DFT results

beta-K2CO3 [C2/c] by DFT (r2SCAN) -> shortest distance from K to another atom 2.632 Å